Simulation summary

Calculations on AgCu5 (Cmmm) with r2SCAN+SOC yield a mean density of states in a window of roughly ±0.2 eV centred on E_F of 0.286 states/eV per atom.

Calculations on a neutral niobium-on-titanium antisite in Ti2NbPd (P4/mmm) (32-atom supercell) with HSE06 yield a mean density of states in a window of roughly ±0.4 eV centred on E_F of 0.702 states/eV per atom.